rev-vdW-DF2 gives the sublimation 1/2 Cd2(C7H14NS2)4(s) → CdC14H28N2S4(g) (C7H14NS2 has SMILES CC(C)N(C(=S)[S-])C(C)C) (molecular crystal, space group P21/c, 2 formula units per primitive cell) (remark: this method missed its lab check on differences between like compounds; probably too high, as the crystal has no thermal expansion or disorder) a molar entropy of sublimation at T = 298 K and p = 1 bar of 268 J/(mol K).

rev-vdW-DF2 predicts that solid Cu(C10H12NO)2 (C10H12NO has SMILES CC(C)N=c1cccccc1[O-]) (molecular crystal, space group P41212, 4 formula units per primitive cell) (remark: this method missed its lab check on differences between like compounds; probably too high, as the crystal has no thermal expansion or disorder) has a molar entropy of sublimation at T = 298 K and p = 1 bar of 253 J/(mol K).